compound & space group & theory & density of states N(E) averaged over approximately EF ± 0.4 eV [states/eV per atom] & ω_max(Γ) of the simulation cell [cm⁻¹] & ΔE_mix vs. P4mm TaNb3Se2 and P4mm Nb3VSe2 [meV per atom] \\
\hline
TaNb6VSe4 & I4mm & HSE06+D3(BJ) & 0.407 & 295.6 & 13.27 \\